Computed values

Crystal & Space group & System & Functional & Remark & Result \\
\hline
In$_{6}$SbAs$_{2}$P$_{3}$ & P31m & +2% biaxial strain in the (0001) plane & DFT (PBE) & - & energy relative to the unstrained cell 7.621 meV/atom; mean in-plane stress, positive in tension 2.036 GPa \\
La$_{2}$GeBr$_{2}$ & - & two-dimensional structure, +0.8% biaxial strain in its plane & PET-MAD-S 1.6 (machine-learned potential) & - & energy relative to the unstrained cell 0.935 meV/atom; mean in-plane stress, positive in tension 0.550 N/m \\
27R-SiC & R3m & +1.5% uniaxial strain along [1-100] & Tersoff (force field) & - & energy relative to the unstrained cell 3.233 meV/atom; uniaxial stress, positive in tension 6.662 GPa \\
SiO2 & P6322 & -1.5% biaxial strain in the (11-20) plane & Tersoff (force field) & - & energy relative to the unstrained cell -2.218 meV/atom; mean in-plane stress, positive in tension -0.598 GPa \\
chalcopyrite InGaP$_{2}$ & I$\bar{4}$2d & +3% biaxial strain in the (001) plane, other dimensions held & DFT (PBEsol) & - & energy relative to the unstrained cell 19.59 meV/atom; mean in-plane stress, positive in tension 4.437 GPa \\
TiNbN$_{2}$ & C2/m & +1.5% uniaxial strain along [010], other dimensions held & PET-MAD-S 1.6 (machine-learned potential) & - & energy relative to the unstrained cell 2.964 meV/atom; uniaxial stress, positive in tension 6.122 GPa \\
HfMoO5 & Pmn21 & +2.4% uniaxial strain along [010] & SevenNet-l3i5+D3(BJ) (machine-learned potential) & - & energy relative to the unstrained cell 5.966 meV/atom; uniaxial stress, positive in tension 5.364 GPa \\
ZrNbN$_{2}$ & I4$_{1}$/amd & +3% biaxial strain in the (001) plane, other dimensions held & WC & doubtful: it includes the strain energy of another functional's geometry & energy relative to the unstrained cell 21.35 meV/atom \\
Al3PAs2 & P3m1 & +1% biaxial strain in the (0001) plane & DFT (PBEsol) & - & energy relative to the unstrained cell 2.200 meV/atom; mean in-plane stress, positive in tension 1.623 GPa \\
wurtzite InSb & P63mc & +1.5% shear strain between [1-100] and [11-20] & DFT (PBE) & - & energy relative to the unstrained cell 0.404 meV/atom; shear stress 0.266 GPa \\
HfO2 & Pca21 & +2.4% biaxial strain in the (010) plane, other dimensions held & PET-OMat-S (machine-learned potential) & - & energy relative to the unstrained cell 15.05 meV/atom; mean in-plane stress, positive in tension 6.180 GPa \\
TaNb$_{5}$N$_{6}$ & Imm2 & -1% uniaxial strain along [001] & SevenNet-0 (machine-learned potential) & - & energy relative to the unstrained cell 1.252 meV/atom; uniaxial stress, positive in tension -3.632 GPa \\
Sr2CaO3 & P-3m1 & +2.4% biaxial strain in the (0001) plane & DFT (PBE) & - & energy relative to the unstrained cell 10.32 meV/atom; mean in-plane stress, positive in tension 4.196 GPa \\
Ga$_{3}$AlN$_{4}$ & P3m1 & +2.4% biaxial strain in the (10-10) plane & DFT (PBEsol) & - & energy relative to the unstrained cell 15.04 meV/atom; mean in-plane stress, positive in tension 8.891 GPa \\
wurtzite CdSe & P63mc & -1.5% uniaxial strain along [11-20] & DFT-LDA & - & energy relative to the unstrained cell 0.948 meV/atom; uniaxial stress, positive in tension -0.682 GPa \\
ScGeSe2I & I-4m2 & -0.8% biaxial strain in the (001) plane & DFT (PBEsol) & - & energy relative to the unstrained cell 0.775 meV/atom; mean in-plane stress, positive in tension -0.537 GPa \\
InGaZnO$_{4}$ & R3m & +2.4% uniaxial strain along [11-20], other dimensions held & DFT (PBE) & - & energy relative to the unstrained cell 4.492 meV/atom; uniaxial stress, positive in tension 5.172 GPa \\
ZnIn6GeN8 & P3m1 & +2.25% shear strain between [1-100] and [0001] & GFN1-xTB (tight binding) & - & energy relative to the unstrained cell 0.587 meV/atom; shear stress 0.510 GPa \\
Ni$_{3}$CuAl$_{4}$ & R$\bar{3}$m & -1% biaxial strain in the (0001) plane & EAM (force field) & - & energy relative to the unstrained cell 1.582 meV/atom; mean in-plane stress, positive in tension -1.954 GPa \\
C16 Zr$_{2}$Ni & - & +3% biaxial strain in the (100) plane, other dimensions held & CHGNet 0.3.0 (machine-learned potential) & - & energy relative to the unstrained cell 23.05 meV/atom; mean in-plane stress, positive in tension 5.782 GPa \\
NbNO & I41md & +2% uniaxial strain along [110] & DFT (PBEsol) & - & energy relative to the unstrained cell 2.799 meV/atom; uniaxial stress, positive in tension 3.546 GPa \\
Sb$_{2}$AsPO$_{10}$ & C2 & -1.5% uniaxial strain along [001] & DFT (PBE) & - & energy relative to the unstrained cell 2.364 meV/atom; uniaxial stress, positive in tension -3.381 GPa \\
CaMgF4 & P4/mmm & +1% biaxial strain in the (100) plane & PET-OMat-S (machine-learned potential) & - & energy relative to the unstrained cell 1.113 meV/atom; mean in-plane stress, positive in tension 1.435 GPa \\
K$_{4}$ZnP$_{2}$ & R$\bar{3}$m & +1% biaxial strain in the (0001) plane & DFT (PBEsol) & - & energy relative to the unstrained cell 0.835 meV/atom; mean in-plane stress, positive in tension 0.395 GPa \\
Au$_{2}$MnBa & P4/mmm, No. 123 & +1% (110) biaxial strain & SevenNet-0 (machine-learned potential) & - & energy relative to the unstrained cell 0.853 meV/atom; mean in-plane stress, positive in tension 0.557 GPa \\
SnSi$_{2}$GeO$_{8}$ & C2 & +2.4% uniaxial strain along [010] & DFT (PBEsol) & - & energy relative to the unstrained cell 0.765 meV/atom; uniaxial stress, positive in tension 0.698 GPa \\
NbP & I4$_{1}$md & +1% biaxial strain in the (001) plane & DFT (PBE) & - & energy relative to the unstrained cell 3.252 meV/atom; mean in-plane stress, positive in tension 3.543 GPa \\
cubic perovskite SrNbO$_{3}$ & Pm$\bar{3}$m & -2.25% biaxial strain in the (001) plane & MACE-MPA-0 (machine-learned potential) & - & energy relative to the unstrained cell 17.84 meV/atom; mean in-plane stress, positive in tension -9.991 GPa \\
hexagonal GeSb$_{4}$Te$_{7}$ & - & -2.4% biaxial strain in the (0001) plane & DFT-LDA & - & energy relative to the unstrained cell 9.395 meV/atom; mean in-plane stress, positive in tension -2.112 GPa \\
HfZr$_{2}$TiO$_{8}$ & P2 & +2.25% shear strain between [010] and [001] & DFT (PBEsol) & - & energy relative to the unstrained cell 0.935 meV/atom; shear stress 0.990 GPa \\
Ga$_{4}$NP$_{3}$ & P$\bar{4}$m2 & +6.75% shear strain between [100] and [001] & PET-OMAD-S (machine-learned potential) & - & energy relative to the unstrained cell 16.48 meV/atom; shear stress 4.423 GPa \\
Li3NbS4 & P-43m & +0.75% biaxial strain in the (001) plane & optB88-vdW & - & energy relative to the unstrained cell 0.316 meV/atom; mean in-plane stress, positive in tension 0.250 GPa \\